| formula | symmetry | theory | result |
|---|---|---|---|
| MgRhH | I4/mmm | r²SCAN | energy above competing phases -43 meV/atom; states at Fermi level 0.21 per eV per atom |
| Cu3Ga3Se4S2 | C2 | HSE | energy above competing phases 11 meV/atom |